First-principles data

When Ag₂La₅ in C2/c (without spin polarization) is calculated with r2SCAN, the cell volume per atom is 33.1 A^3/atom.

When Sc3Pd5 in Cmmm is calculated with r2SCAN, the cell volume per atom is 16.8 A^3/atom.